[GGA-PBEsol] titanium disilicide (space group Fddd, no. 70), F_Si, axes labelled so that c > b > a (remark: not checked against measurements): ΔEf relative to the most stable F site (Ti-rich limit set by E_f = 0 for a native defect) = 0.00 eV, ΔEf relative to the most stable F site (Si-rich limit set by E_f = 0 for a native defect) = 1.80 eV, formation energy relative to the most stable F site, at the midpoint of the chemical potential range = 0.00 eV
[GGA-PBEsol] scandium trialuminide (space group Pm-3m, no. 221), off-center F on the Al site (remark: not checked against measurements): ΔEf relative to the most stable F site (Al-rich limit set by E_f = 0 for a native defect) = 1.42 eV, ΔEf relative to the most stable F site (Sc-rich limit set by E_f = 0 for a native defect) = 0.00 eV, formation energy relative to the most stable F site, at the midpoint of the chemical potential range = 0.10 eV
[RPBE] niobium trialuminide (space group I4/mmm, no. 139), off-center F on the Nb site, tetragonal D0_22-ordered, space group I4/mmm (No. 139) (remark: not checked against measurements): ΔEf relative to the most stable F site (Al-rich limit set by E_f = 0 for a native defect) = 0.00 eV, ΔEf relative to the most stable F site (Nb-rich limit set by E_f = 0 for a native defect) = 0.57 eV, formation energy relative to the most stable F site, at the midpoint of the chemical potential range = 0.00 eV
[r²SCAN] nickel monoaluminide (space group Pm-3m, no. 221), off-center F on the Ni site (remark: not checked against measurements): ΔEf relative to the most stable F site (Ni-rich limit set by E_f = 0 for a native defect) = 0.00 eV, ΔEf relative to the most stable F site (Al-rich limit set by E_f = 0 for a native defect) = 0.00 eV, formation energy relative to the most stable F site, at the midpoint of the chemical potential range = 0.00 eV
[r²SCAN] cobalt monosilicide (space group P213, no. 198), F_Si (remark: not checked against measurements; it's magnetic in only some functionals): ΔEf relative to the most stable F site (Co-rich limit set by E_f = 0 for a native defect) = 0.00 eV, ΔEf relative to the most stable F site (Si-rich limit set by E_f = 0 for a native defect) = 1.92 eV, formation energy relative to the most stable F site, at the midpoint of the chemical potential range = 0.24 eV
[r²SCAN] Ru2Al3 (space group I4/mmm, no. 139), off-center F on the Al site, Al 4e site (remark: not checked against measurements): ΔEf relative to the most stable F site (Ru-rich limit set by E_f = 0 for a native defect) = 0.05 eV, ΔEf relative to the most stable F site (Al-rich limit set by E_f = 0 for a native defect) = 3.51 eV, formation energy relative to the most stable F site, at the midpoint of the chemical potential range = 1.73 eV
[RPBE] trimolybdenum silicide (space group Pm-3n, no. 223), F_i (remark: not checked against measurements): ΔEf relative to the most stable F site (Mo-rich limit set by E_f = 0 for a native defect) = 1.51 eV, ΔEf relative to the most stable F site (Si-rich limit set by E_f = 0 for a native defect) = 1.73 eV, formation energy relative to the most stable F site, at the midpoint of the chemical potential range = 1.29 eV
[RPBE] silver (space group Fm-3m, no. 225), F_Ag (remark: not checked against measurements): ΔEf relative to the most stable F site = 0.00 eV
[r²SCAN] zirconium trialuminide (space group I4/mmm, no. 139), off-center F on the Al site, Al(4d) site in the D0_23 phase (remark: not checked against measurements): ΔEf relative to the most stable F site (Al-rich limit set by E_f = 0 for a native defect) = 2.81 eV, ΔEf relative to the most stable F site (Zr-rich limit set by E_f = 0 for a native defect) = 0.57 eV, formation energy relative to the most stable F site, at the midpoint of the chemical potential range = 1.03 eV
[GGA-PBEsol] MoSi2 (space group I4/mmm), interstitial F (remark: not checked against measurements): ΔEf relative to the most stable F site (Mo-rich limit set by E_f = 0 for a native defect) = 3.54 eV, ΔEf relative to the most stable F site (Si-rich limit set by E_f = 0 for a native defect) = 4.28 eV, formation energy relative to the most stable F site, at the midpoint of the chemical potential range = 2.10 eV
[GGA-PBEsol] ZrSi2 (space group Cmcm), off-center F on Si's site, the 4c Si site whose nearest neighbor is Si at 2.39 Å (remark: not checked against measurements): ΔEf relative to the most stable F site (Zr-rich limit set by E_f = 0 for a native defect) = 0.00 eV, ΔEf relative to the most stable F site (Si-rich limit set by E_f = 0 for a native defect) = 1.34 eV, formation energy relative to the most stable F site, at the midpoint of the chemical potential range = 0.00 eV
[RPBE] CuAl (space group C2/m, no. 12), off-center F on the Al site, Al sublattice 2d, lattice parameter β = 125° (remark: not checked against measurements): ΔEf relative to the most stable F site (Cu-rich limit set by E_f = 0 for a native defect) = 0.73 eV, ΔEf relative to the most stable F site (Al-rich limit set by E_f = 0 for a native defect) = 1.53 eV, formation energy relative to the most stable F site, at the midpoint of the chemical potential range = 1.13 eV
[GGA-PBEsol] Mo (space group Im-3m), off-center F on Mo's site (remark: not checked against measurements): ΔEf relative to the most stable F site = 0.00 eV
[GGA-PBEsol] Ru (space group P63/mmc), off-center F on Ru's site (remark: not checked against measurements): ΔEf relative to the most stable F site = 0.00 eV
[RPBE] Ni2Al3 (space group P-3m1, no. 164), off-center F on the Ni site (remark: not checked against measurements): ΔEf relative to the most stable F site (Ni-rich limit set by E_f = 0 for a native defect) = 0.00 eV, ΔEf relative to the most stable F site (Al-rich limit set by E_f = 0 for a native defect) = 0.00 eV, formation energy relative to the most stable F site, at the midpoint of the chemical potential range = 0.00 eV
[r²SCAN] tungsten disilicide (space group I4/mmm, no. 139), off-center F on the W site (remark: not checked against measurements): ΔEf relative to the most stable F site (W-rich limit set by E_f = 0 for a native defect) = 4.89 eV, ΔEf relative to the most stable F site (Si-rich limit set by E_f = 0 for a native defect) = 0.00 eV, formation energy relative to the most stable F site, at the midpoint of the chemical potential range = 0.75 eV